DFT results

6-atom Ru nucleus on a Co(0001) substrate, lowest-energy flat-lying configuration / RPBE (remark: its magnetic state differs between methods) / shortest intracluster Ru–Ru distance 2.33 Å / shortest interatomic distance to Co in the surface 2.41 Å / net Bader charge of the cluster -0.57 e / net spin magnetisation of the cluster by Hirshfeld partitioning 2.4 μ_B / energy to detach the cluster from the support with its shape held frozen (positive if bound) 12.57 eV
second transition state in the aqueous cleavage of the B-N bond of B(OH)2-NHBH2 (a cluster model of boron nitride) by H3PO4, 3 further explicit waters, etchant at 1 mol/L, associative path; at this point: H transfer / ωB97M-V/SMD//B3LYP-D4 / Wiberg bond index of the B–N bond to the leaving group 0.78 / central B atomic charge (IAO) 0.85 e / IAO charge on the leaving N -0.83 e
tetragonal P4mm BaTiO3(001) slab between two Ir-terminated IrAl(001) contacts held at the same potential, tFE = 17 cation layers, BaO-terminated, IrAl (CsCl type) strained to the FE lattice, sharp interfaces, single domain, layer index starting at the interface at the tail of P / r2SCAN+rVV10 (remark: not checked against measurements; the electrode is strained by up to 6.2%) / mean Bader charge per cation in cation plane 1 1.48 e / mean Bader charge per cation in cation plane 2 2.24 e / mean Bader charge per cation in cation plane 3 1.57 e / mean Bader charge per cation in cation plane 4 2.27 e / mean Bader charge per cation in cation plane 5 1.57 e / mean Bader charge per cation in cation plane 6 2.28 e
hydroxyl-covered monoclinic HfO2(-111) with OH densities of 2.3 nm⁻² (terminal) and 2.3 nm⁻² (bridging), C atom (bonded to O and Ru; one of 3 alike) of intact adsorbed tricarbonyl(2,3-dimethylbutadiene)ruthenium, at a coverage of 0.76/nm² / r2SCAN ΔSCF on r2SCAN+rVV10 geometries (remark: its lab check passed, but had no case like this; less sure, as electrons probably drifted into a level that the hole pulls down) / C 1s BE (vs. E_vac of the adsorbate-free surface, one-point calibration to experiment) 292.99 eV
the aqueous cleavage of the Si-C bond of Si(OH)3-C2H5 (a cluster model of a low-k film, as made or after a plasma) by HF, 3 further explicit waters, etchant at 1 mol/L, associative path / ωB97M-V/SMD//B3LYP-D4 (remark: this method missed its lab check) / maximum Gibbs energy rise from the reactants or any minimum to a later transition state at 25 °C 161.6 kJ/mol / log10 of the Eyring rate constant per bond (s⁻¹) at 25 °C and 1 M etchant -15.5 / per-bond log_10(k_TST/L mol⁻¹ s⁻¹) at 25 °C in the dilute limit -15.5
amorphous ternary oxide containing gallium and zinc in a mole ratio of 1 to 5, O atom (bonded to 1 Ga and 3 Zn at 1.89 to 2.06 Å), sample 2, generated by quenching, no defect introduced / LAK on r2SCAN geometries (remark: such values missed their lab check; a learned potential made the glass) / ¹⁷O C_Q 2.05 MHz
the reaction Ni(dmap)2(g) + 2 SiH3CH3(g) → NiSi2(s) + CH3N(CH3)CH2C(CH3)O(g) + CH3NCH2(g) + HCHO(g) + C2H2(g) + 5 H2(g) + 2 CH3(g), dmap: 1-dimethylamino-2-propoxide / optB88-vdW//rev-vdW-DF2 (remark: this method missed its lab check, putting depositions too far uphill) / reaction energy from total electronic energies 8.75 eV / reaction Gibbs energy at 200 °C with all gaseous species at partial pressures of 1 bar 1.89 eV / reaction Gibbs energy at 300 °C with all gaseous species at partial pressures of 1 bar 0.69 eV / reaction Gibbs energy at 400 °C with all gaseous species at partial pressures of 1 bar -0.52 eV
sinoite (Si2N2O), defect pair of a C-for-N substitution and a P-for-Si substitution, charge 0, atom: N with 1 P at 1.67 Å and 2 Si at 1.74 to 1.77 Å, 1.7 Å from the defect / r2SCAN / ground-state partial charge on nitrogen from Bader analysis -2.24 e / defect-induced change in the Bader charge on nitrogen 0.07 e
aqueous reaction H3PO4 + H6N2O2Si2 (SMILES O[Si]1(O)N[SiH2]N1) → Si(OH)2(NHSiH2NH2)(OP(O)(OH)2), in pure water, 1 M undissociated molecules, continuum solvation only / DLPNO-CCSD(T)/CBS//B3LYP-D4 plus ωB97M-V/SMD solvation (remark: checked against only a few measurements) / reaction free energy at 25 °C -119.8 kJ/mol
reaction MoI2* + H* → MoI* + HI* on the Mo(110) surface / harmonic transition-state theory on optB88-vdW//rev-vdW-DF2 (remark: the same calculation in rev-vdW-DF2 missed its lab check on barriers; a bond is so stretched that an adsorbate may be little more than its pieces; no saddle, and the path may rise further) / common logarithm of the rate constant of the forward reaction in s⁻¹ per site, at 200 °C and unit coverages -11.5 / common logarithm of the rate constant of the forward reaction in s⁻¹ per site, at 300 °C and unit coverages -7.1 / common logarithm of the rate constant of the forward reaction in s⁻¹ per site, at 400 °C and unit coverages -3.9
aqueous cleavage of the Si-Si bond of SiF-Si at a corner of a ten-atom cage cut from silicon and capped with H, as on a (111) face (a cluster model of silicon) by HF, with 3 extra explicit water molecules and 1 M etchant, via an associative route / LC-ωPBE-D3(BJ)/SMD//B3LYP-D4 (remark: this method missed its lab check; the change with temperature is unreliable; a lower path may exist) / log10 of the Eyring rate constant per bond (s⁻¹) at 80 °C and 1 M etchant -7.0
hydroxylated anatase TiO2(001) with 4.7 terminal OH/nm², reaction O-H* + Ti(NMe2)4 → O-Ti(NMe2)3* + HNMe2 (first ligand exchange), in-plane supercell area 1.28 nm² / HSE06-D3(BJ)//r2SCAN+rVV10 (remark: not checked against measurements) / energy of reaction between isolated reactants and isolated products -1.46 eV / reaction energy for the lowest-energy site found, between separated reactants and separated products -1.77 eV / E(adsorbed products) − E(separated reactants), before desorption -2.00 eV / desorption energy E_des (gaseous product) 0.54 eV
polar orthorhombic Hf0.5Zr0.5O2 (space group 29) with a cation-site Ce fraction of 25%, zero stress, one Hf12Zr12Ce8O64 SQS supercell, coherent switching path through the t-phase / r2SCAN+rVV10 (remark: this method missed its lab check; real films switch at far lower fields) / intrinsic coercive field from the maximum slope of the switching path, forward 5.5 MV/cm / backward-switching intrinsic Ec, from the steepest gradient of the energy–polarization path 4.1 MV/cm
InN (space group No. 186), perfect a-type screw dislocation in the basal plane, Burgers vector 1/3⟨11-20⟩, line along ⟨11-20⟩, core structure: glide set, reconstructed with a double period, dipole array with cores 17 Å apart / LAK on r2SCAN geometries (remark: the same calculation in HSE06 missed its lab check; a filled level lies in the conduction band, which a lone core would probably empty) / topmost filled level measured from the top of the bulk valence band, at a bulk gap of 0.23 eV 0.48 eV / E_LUMO − E_VBM(bulk) (bulk Eg = 0.23 eV) 0.68 eV
m-ZrO2, Cu-for-Zr substitution, lowest-energy structure taken separately for each charge / r2SCAN (remark: the spin is unsure; not checked against measurements) / P_min (q = -1, EF at VBM), lowest principal value of the elastic dipole tensor Pij (P > 0 for expansion) -7.5 eV / intermediate principal value of the elastic dipole tensor (positive = expansive) for charge state -1, Fermi level at the VBM 0.7 eV / largest eigenvalue of the defect force-dipole tensor at charge -1, with the Fermi level at the valence band edge (positive when the defect expands the lattice) 1.1 eV
GaN (space group No. 186), wurtzite-type, equal biaxial tensile strain parallel to (0001), out-of-plane lattice parameter optimized / r2SCAN / mean in-plane Cauchy stress at a biaxial strain of 0.8% 3.41 GPa / mean in-plane Cauchy stress at a biaxial strain of 2% 8.21 GPa / mean in-plane Cauchy stress at a biaxial strain of 4% 15.3 GPa / mean in-plane Cauchy stress at a biaxial strain of 6% 20.9 GPa / mean in-plane Cauchy stress at a biaxial strain of 8% 25.5 GPa / mean in-plane Cauchy stress at a biaxial strain of 10% 28.8 GPa
La_i in amorphous InGaZnO4, EF at midgap / r2SCAN (remark: not checked against measurements; a learned potential made the glass) / preferred charge state 3 e
TaN (space group No. 187), randomly distributed substitutional Cl on N sites, 5.9 defects per 100 lattice sites, i.e. 12% of the N sublattice / PBEsol / g(EF), electronic density of states per atom at the Fermi level 0.27 states/(eV atom)
amorphous 1:4:1 indium-gallium-zinc oxide, O atom (bonded to 2 In and 1 Ga; 3.56 Å from the defect) at an O vacancy (charge +2; the missing O was bonded to 2 In and 1 Ga; nearest metals Ga at 2.2 Å, In at 2.5 Å, In at 2.6 Å, Ga at 3.1 Å and In at 3.4 Å) / r2SCAN (remark: not checked against measurements; a learned potential made the glass; without the cell's charged background, about 0.2 eV higher per unit of positive charge; with the core hole its sign may differ) / initial-state O 1s core-level shift (CLS) from the mean O binding energy in the defect-free film -0.44 eV / initial-state O 1s core-level shift (CLS) from the same atom's binding energy in the pristine structure 0.22 eV
gaseous bis(trimethylsilyl)selenium (Se(SiMe3)2), C atom (bonded to 3 H and Si; one of 6 alike), isolated molecular species / r2SCAN ΔSCF on r2SCAN+rVV10 geometries (remark: its lab check passed, but lacked some of these elements) / binding energy Eb of the carbon 1s level with respect to the vacuum level on a scale anchored to one measured peak 289.73 eV / XPS chemical shift of C 1s vs. C bonded to 4 H in CH4(g) -1.11 eV / initial-state contribution to the carbon 1s chemical shift from carbon with 4 bonded hydrogen neighbours in CH4 vapour -0.04 eV / final-state term of ΔBE(C 1s) vs. gas-phase CH4 (reference C bonded to 4 H) -1.07 eV
amorphous InGaZnO4 (cooled at 3 K/ps), O atom (bonded to 2 In, 1 Ga and 1 Zn; 2.32 Å from the defect) at an O vacancy (charge +2; the missing O was bonded to 1 In, 1 Ga and 2 Zn; nearest metals Ga at 1.9 Å, In at 2.1 Å, Zn at 2.5 Å, Zn at 2.5 Å and In at 3.7 Å) / HSE06 on r2SCAN geometries (remark: such values missed their lab check; a learned potential made the glass; the sign means little, as η is near 1) / ¹⁷O C_Q 3.16 MHz
zinc-blende Si0.5Ge0.5 (space group No. 216), B interstitial, ordered alloy, total magnetic moment 1 μB for q = 0 and 0 μB for q = -1, metastable configuration for q = 0 / HSE06 (remark: one charge is never the lowest (negative U); the carrier changes its orbital on the way; from an extrapolated curve; such barriers missed their lab check, and real ones can be far lower) / classical barrier for electron capture at charge state 0 (configuration-coordinate diagram) 0.07 eV
gas-phase reaction Mo(OMe)5 → Mo(OMe)4 + OMe / ωB97M(2)//PBE0-D3(BJ) (remark: not checked against measurements; a ground state's spin is unsure) / DH_298 (bond dissociation enthalpy) 305.0 kJ/mol
clean (11-20) surface of GaN, reaction Be (adatom) + Ga (top layer) → Be (top layer) + Ga (adatom) (an adatom's exchange into the top layer), in-plane supercell area 1.14 nm² / r2SCAN+rVV10 / zero-point correction to the activation barrier -0.03 eV / ΔZPE of reaction 0.02 eV
4H-SiC (space group P63mc), Cu on Si's site, 4H polytype, charge 0, spin 3/2, on the hexagonal site of Si, about C3v symmetry, nucleus: C with 3 Si at 1.86 to 1.87 Å and 1 Cu at 2.01 Å, 2.01 Å from the atom with the most spin, mean of 3 alike / PBEsol on HSE06 geometries / isotropic ¹³C hyperfine coupling constant 12.6 MHz / b(¹³C) (where A∥ = a + 2b) 9.20 MHz / N↑ − N↓ in the atom's Voronoi cell 0.350 electrons
SiO2 on Si(001) (model 3), Si dangling bond (backed by three O) with added F (charge 0; 3.9 Å into the amorphous SiO2 from the interface; nearest its centre are Si at 0.8 Å, F at 0.8 Å and O at 2.0 Å) in a stack / PBEsol on HSE06 geometries (remark: atoms' shifts narrowly missed their lab check; one small model of the interface) / O 1s ΔBE due to the defect (initial state, single atom, r = 4.7 Å from the defect centre) 0.02 eV
a-SiO2 with an OH site density of 4.1 sites/nm², full inhibitor layer of butylamine (bound by BuNH2 + OH* → C4H10N* + H2O), 1.45 nm² slab cell, inhibitor loading 3.4 molecules/nm² / rev-vdW-DF2//r2SCAN+rVV10 (remark: r2SCAN+rVV10 missed its lab check on layers' densities and losses; one patch of a glass that a learned potential made; the full layer is unfavourable at 200 °C and 100 Pa; the slab has a lower form; this layer may not form) / mean reaction energy per molecule 0.16 eV / adsorption reaction energy of the weakest-bound molecule in the layer (negative = exothermic) 0.31 eV
amorphous 10:1:1 indium-gallium-zinc oxide, O atom (bonded to 3 In and 1 Zn; 2.84 Å from the defect) at an O vacancy (charge +2; the missing O was bonded to 3 In and 1 Zn; nearest metals Zn at 2.1 Å, In at 2.2 Å, In at 2.3 Å, In at 2.3 Å and Ga at 3.4 Å) / LAK on r2SCAN geometries (remark: such values missed their lab check; a learned potential made the glass) / ¹⁷O C_Q 1.36 MHz
gas-phase reaction Rh(iPr-amd)(CO)2 → Rh(CO)2 + iPr-amd, iPr-amd: N,N'-diisopropylacetamidinato / a collision-limit estimate on ωB97M-V//PBE0-D3(BJ) (remark: not checked against measurements; unsure, as CCSD(T) disagrees) / log₁₀ of the upper-bound high-pressure-limit rate coefficient in s⁻¹ at 200 °C -21.4 / log₁₀ of the upper-bound high-pressure-limit rate coefficient in s⁻¹ at 300 °C -13.9 / log₁₀ of the upper-bound high-pressure-limit rate coefficient in s⁻¹ at 400 °C -8.7
amorphous 2:3:1 indium-gallium-zinc oxide, O atom (bonded to 1 In, 1 Ga and 1 Zn at 1.82 to 2.13 Å), sample 1, generated by quenching, no defect introduced / LAK on r2SCAN geometries (remark: such values missed their lab check; a learned potential made the glass) / ¹⁷O C_Q 4.53 MHz
wurtzite AlN alloyed with Sr and Zr at 12.5% and 12.5% of the cation sites, respectively, σ = 0, single SQS configuration, Al36Sr6Zr6N48 / PBEsol / static dielectric tensor component ε11 = ε22 at constant strain (3 ∥ c) 11.03 / static dielectric constant along c at fixed strain 13.04
the gas-phase reaction NH3 + cyclo[NHSiH2NHSiH2] → NH2SiH2NHSiH2NH2, second reactant: a molecular model of a silazane ring of two Si; surface modeled: silicon nitride / ωB97X-D3(BJ) / H–N bond distance (reacting bond, first reactant) 1.01 Å / Mayer bond order of the reacting H-N bond in the first reactant 1.00